DFT results

1. O-transfer step from adsorbed CH3CO to the Rh(211) surface, CH3CO* → CH3C* + O*: optB88-vdW//rev-vdW-DF2 (remark: the same calculation in rev-vdW-DF2 missed its lab check) forward activation barrier from the adsorbed reactant 1.01 eV
2. Ta [Im-3m], exchange of a solute Mg atom with a neighboring Ta vacancy, d = 2.86 Å, Δ(x, y, z) = (0.5, 0.5, 0.5) in fractional coordinates: r²SCAN (remark: not checked against measurements) migration barrier 0.62 eV
3. monoclinic HfO2 [P2_1/c], Fe on the Hf site (Fe_Hf), spin-polarized, total moment 6 μB at charge state +2 and 5 μB at charge state +1: HSE06 + one-dimensional multiphonon theory (remark: the same atoms are lower as another defect; the spin is unsure; the host also self-traps holes; such values missed their lab check badly, and real capture can be far faster) direct MPE hole capture cross section at room temperature (initial charge +1) 1e-19 cm², direct MPE hole capture cross section at 150 K (initial charge +1) 1.1e-21 cm², direct MPE hole capture cross section at 450 K (initial charge +1) 8.4e-19 cm², hole capture coefficient Cp at room temperature by direct multiphonon capture, initial charge state +1 6.7e-13 cm³/s, Ea of the hole-capture cross-section σp(T) around 300 K (initial charge state q = +1) 0.15 eV
4. layered hexagonal (held flat) AlN with Nd on 8.33% of the cation sites, stress-free, one quasi-random Al44Nd4N48 cell: LDA (remark: not checked against measurements) energy above the wurtzite phase 216.3 meV per formula unit
5. 3C-SiC [F-43m], Cd on the Si site (Cd_Si), defects of charge -2, ignoring scattering from mobile carriers: HSE06 (partly with r²SCAN force constants) + T-matrix and Boltzmann transport (remark: the same calculation in r2SCAN missed its lab check on dopants that give free carriers; the defect's scattering is probably a little low; may not be converged in the phonon mesh; from a small supercell, whose images affect the defect strongly) defect concentration giving ΔκL/κL,0 = −10% at room temperature 1.7e+18 cm^-3, defect concentration giving ΔκL/κL,0 = −50% at room temperature 5e+19 cm^-3
6. Sr-doped monoclinic HfO2 (P21/c) with Sr on 6.25% of cation sites and charge-compensating vacancies on 3.12% of O sites, stress-free, Hf30Sr2O62 SQS supercell, one configuration: LDA (remark: not checked against measurements) mean high-frequency relative permittivity 4.86
7. Ru(0001), with a quarter layer of O in hcp hollows (2×2), O atom (bonded to 3 Ru of the surface; one of 2 alike) of reacted O2 (split into 2 × O (on Ru)), coverage 0.99 per nm²: RPBE ΔSCF on r²SCAN+rVV10 geometries (remark: not checked against measurements; other products may be lower) O 1s CLS relative to O coordinated to 2 H in an isolated H2O molecule, with the pre-adsorption surface work function added -4.86 eV
8. InGaZnO4 [P2/m], N–Si complex (N_O–Si_Ga), Ga and Zn ordered in rows, charge +1, spin 1/2, on the O site with 2 Ga and 2 Zn at a mean 2.03 Å, about C1 symmetry, nucleus: Si with 3 O at 1.64 to 1.69 Å and 1 N at 1.76 Å, part of the defect, 1.76 Å from the atom with the most spin: PBEsol on HSE06 geometries (remark: the isotropic part lacks core polarization) ²⁹Si a_iso 29.4 MHz, axial component b of the ²⁹Si hyperfine tensor (A∥ = a + 2b) -0.51 MHz
9. amorphous In-Ga-Zn-O (In:Ga:Zn = 5:1:3), Zn atom (bonded to 5 O; 3.21 Å from the defect) at interstitial H (charge +1; as a hydroxyl; nearest metals Zn at 2.6 Å, In at 2.8 Å, Zn at 2.8 Å, In at 2.9 Å and Ga at 3.0 Å): r²SCAN (remark: not checked against measurements; a learned potential made the glass; includes a lasting rearrangement of the glass; without the cell's charged background, about 0.2 eV higher per unit of positive charge; with the core hole its sign may differ) initial-state Zn 1s binding energy relative to the average for zinc in the defect-free film -0.45 eV, Zn 1s binding energy shift in the initial-state approximation, relative to the same atom without the defect -0.03 eV
10. LaRh3 [R-3m], at the r2SCAN equilibrium geometry: LAK + Boltzmann transport with a constant mean free path (remark: not checked against measurements) transverse orbital magnetoresistance ratio averaged over three axes for field times mean free path of 100 T nm 3.0 %, transverse orbital magnetoresistance ratio averaged over three axes for field times mean free path of 1000 T nm 63 %, longitudinal orbital magnetoresistance Δρ/ρ at Bℓ = 100 T nm, averaged over three axes 1.3 %, longitudinal orbital magnetoresistance Δρ/ρ at Bℓ = 1000 T nm, averaged over three axes 21 %
11. P2O5-SiO2 glass with an atomic ratio Si:P of 8:1 (model composition Si32P4O74), one HCl molecule, in the ring of 9 Si, 1 P and 10 O forming one cell's limiting constriction, whose centre lies 2.23 Å from the nearest atom of the undistorted network, shortest contact 2.14 Å for H···O: rev-vdW-DF2 on r²SCAN+rVV10 geometries (remark: not checked against measurements; the glass is a bond-switching model; for the intact gas, which may also react with the glass) ETS − E_gas for permeation (TS: highest point of the easiest path through the glass, gas: free-gas reference state) 1.09 eV, diffusion barrier (highest point on the lowest-barrier path through the glass, relative to the lowest-energy site) 1.33 eV
12. polar o-ZrO2 with 6.25% of the cations replaced by Ce, in-plane cell vectors of the polar phase's (001) plane scaled by 0% biaxial strain, own orientation of lowest energy, one special quasi-random Zr30Ce2O64 cell: HSE06 on r²SCAN+rVV10 geometries (remark: not checked against measurements) computed bandgap (counting any defect levels) 4.0 eV
13. gas-phase ligand exchange between Nb(CH3)3Cl2 and AlH3 to form NbH(CH3)3Cl and AlH2Cl: ωB97X-D3(BJ) length of the reacting Nb–Cl bond in the first reactant 2.32 angstrom, Mayer's bond order for the reacting niobium-chlorine bond in the first-listed reactant 1.15, q(Nb) (Hirshfeld, reactant 1) 0.79 e, internuclear distance of the reacting Al–H bond in the second reactant 1.59 angstrom, Mayer bond order of the reacting Al-H bond in the second reactant 0.95, Al Hirshfeld charge (reactant 2) 0.49 e
14. free-standing ZrO2 slab (parent phase: polar orthorhombic Pca21, orientation: (011), cation layers: 4), polar axis [001], positive face: F⁻ added, negative face: O → F, 1 each per 38 Å²: r²SCAN+rVV10 (remark: not checked against measurements) polar displacement at the film centre normalised to bulk, projected on the bulk polarisation direction 93 %, magnitude of the in-plane cation off-centering relative to the anions at the slab center 0.219 angstrom, relative cation–anion displacement at the centre of the film (positive for cations shifted towards the positive surface) 0.163 angstrom
15. formation of the WH2⁺/F⁻ ion pair (cation rearranged) in electron collisions with free WH2F molecules: PBE0-D3(BJ)//ωB97X-D3(BJ) (remark: not checked against measurements) minimum energy thermochemically required for the reaction at 0 K 10.79 eV
16. gas-phase dissociative electron attachment e⁻ + Si(OH)(OMe)3 → Si(OMe)3⁻ + OH: r²SCAN-D4//ωB97X-D3(BJ) (remark: not checked against measurements) minimum energy thermochemically required for the reaction at 0 K 4.40 eV